Calculated properties

* Pt$_{5}$Al (space group P$\bar{6}$2m, no. 189): optB86b-vdW DOS within ~0.2 eV of E$_{F}$ 0.965 states/eV per atom
* PdPt2As2 (space group R-3m): MS1 DOS within ~0.2 eV of E$_{F}$ 0.355 states/eV per atom
* Hf$_{2}$Ru (space group P$\bar{3}$m1, no. 164): HSE12 DOS within ~0.2 eV of E$_{F}$ 0.850 states/eV per atom
* BaAgO2 (space group P4/mmm): OFR2 DOS within ~0.2 eV of E$_{F}$ 0.155 states/eV per atom, Fermi velocity averaged over the Fermi surface 8.435 10⁵ m/s
* Ga$_{4}$AlN$_{4}$Sb (space group R3m, no. 160): MS-B86bl DOS within ~0.2 eV of E$_{F}$ 0.114 states/eV per atom
* T′-La2CuO4 (space group I4/mmm), -2.25% biaxial strain in the (100) plane, other dimensions held: LDA DOS within ~0.2 eV of E$_{F}$ 0.205 states/eV per atom, energy difference ΔE with respect to the unstrained lattice 15.20 meV/atom, mean in-plane normal stress in the tension-positive convention -8.292 GPa
* CdYZn$_{4}$ (space group P6/mmm, no. 191), lattice fixed to that of MgYZn$_{4}$: GGA-PBEsol DOS within ~0.2 eV of E$_{F}$ 0.460 states/eV per atom, ħω_p (directional average) 5.710 eV, unscreened plasma energy in the basal plane 5.449 eV, c-axis unscreened plasma energy 6.197 eV, direction-averaged ρλ 10.74 10⁻¹⁶ Ω m², in-plane ρλ product 11.86 10⁻¹⁶ Ω m²
* Pb$_{3}$GeO (space group Imma, no. 74): HSEsol+SOC (remark: doubtful) DOS within ~0.2 eV of E$_{F}$ 0.186 states/eV per atom
* BaCu$_{4}$As$_{2}$ (space group Cmmm, no. 65), (100) plane strained biaxially by +1.2%: r²SCAN DOS within ~0.2 eV of E$_{F}$ 0.364 states/eV per atom, mean in-plane normal stress in the tension-positive convention 1.570 GPa
* WP2 (space group C2/m), -1.5% uniaxial strain along [100]: HSE06 DOS within ~0.2 eV of E$_{F}$ 0.161 states/eV per atom, energy difference ΔE with respect to the unstrained lattice 4.503 meV/atom, axial stress under uniaxial loading (tensile positive) -6.704 GPa
* MoTiSe$_{2}$Te$_{2}$ (space group P2/m, no. 10): r2SCAN+rVV10 DOS within ~0.2 eV of E$_{F}$ 0.652 states/eV per atom, isotropic shear modulus μ (Hill approximation) 21.75 GPa, isotropic Young's modulus in the Voigt–Reuss–Hill (VRH) scheme 54.60 GPa, polycrystalline Poisson's ratio ν (Hill average) 0.255
* Hf$_{2}$PtSSe$_{5}$ (space group P3m1, no. 156), under an applied pressure of 4 GPa: r²SCAN DOS within ~0.2 eV of E$_{F}$ 0.055 states/eV per atom
* PdCd (space group Pnma): r²SCAN DOS within ~0.2 eV of E$_{F}$ 0.376 states/eV per atom
* AgIr$_{7}$ (space group P4/mmm, no. 123), (110) plane strained biaxially by -1%: r²SCAN DOS within ~0.2 eV of E$_{F}$ 0.836 states/eV per atom, energy difference ΔE with respect to the unstrained lattice 4.768 meV/atom, mean in-plane normal stress in the tension-positive convention -5.410 GPa
* MnCoNiSn (space group F$\bar{4}$3m, no. 216), lattice fixed to that of MnCoNiAl: LDA+SOC DOS within ~0.2 eV of E$_{F}$ 0.903 states/eV per atom, maximum local spin moment 2.942 Bohr magnetons, magnitude of the largest atomic orbital magnetic moment 0.030 Bohr magnetons
* titanium diantimonide (space group I4/mmm, no. 139): r²SCAN DOS within ~0.2 eV of E$_{F}$ 0.629 states/eV per atom, Fermi velocity averaged over the Fermi surface 5.283 10⁵ m/s, ħω_p (directional average) 5.324 eV, unscreened plasma energy in the basal plane 5.428 eV, c-axis unscreened plasma energy 5.110 eV, direction-averaged ρλ 11.52 10⁻¹⁶ Ω m²